Calculated properties

compound; symmetry; theory; calculated energy gap [eV]
Pb2O3; P21/c; r2SCAN+rVV10; 1.4